Computed values

elementary step H₂O* → OH* + H* on the Si termination of tetragonal MoSi₂(112) at 14.5 nm⁻² O precoverage, cell cross-section 1.24 nm^2
functional: RPBE//rev-vdW-DF2
remark: the surface itself rearranges; the layer has a lower arrangement that the search missed; the barrier may be too high, as the path starts above the reactants' lowest state; the layer rearranges into a higher form than its reference, and a lower one may exist; may include a further rebuilding of the surface
activation barrier from the adsorbed reactant: 1.39 eV

decomposition of surface-bound RuHOF₃ to surface-bound RuOF₃ and hydrogen adatom on Ru(0001)
functional: r²SCAN+rVV10//rev-vdW-DF2
remark: the same calculation in rev-vdW-DF2 missed its lab check; further bonds break past the saddle
activation barrier from the adsorbed reactant: 0.49 eV

fragmentation of the cyclic adsorbate CH(SiH)CHCHCHCH into Cp and SiH adspecies on the nickel-terminated (100) facet of delta-Ni₂Si in the b < a < c setting
functional: rev-vdW-DF2
remark: this method missed its lab check
activation barrier from the adsorbed reactant: 0.62 eV

the reaction SiH2OH* → SiH2* + OH* on Si-terminated Mo3Si(110)
functional: RPBE//rev-vdW-DF2
activation barrier from the adsorbed reactant: 0.31 eV

the reaction Rh(CH2CHCHCH2)(Cp)* → Rh(cyclo[CCHCHCHCH])(CH2CHCHCH2)* + H* on Rh(111)
functional: r²SCAN+rVV10//rev-vdW-DF2
remark: the same calculation in rev-vdW-DF2 missed its lab check; the slab's lower magnetic state isn't used
activation barrier from the adsorbed reactant: 0.54 eV
energy of the transition state relative to the gas-phase reactant: -2.75 eV

reaction Mo((CH3)3CN)(N(CH3)2)2* → Mo(N(CH3)2)2* + (CH3)3CN* on Mo(321)
functional: rev-vdW-DF2
remark: this method missed its lab check
activation barrier from the adsorbed reactant: 0.38 eV

the reaction Mo(NH)Cl2* → MoNCl2* + H* on Mo/N-terminated β-Mo2N(001)
functional: optB88-vdW//rev-vdW-DF2
remark: the same calculation in rev-vdW-DF2 missed its lab check; the barrier may be too low, as DFT didn't follow the whole path
activation barrier from the adsorbed reactant: 0.94 eV

SiHCl(a) → SiH(a) + Cl(a) on the Si-terminated (110) face of Mo₅Si₃
functional: r²SCAN+rVV10//rev-vdW-DF2
remark: the same calculation in rev-vdW-DF2 missed its lab check
activation barrier from the adsorbed reactant: 0.87 eV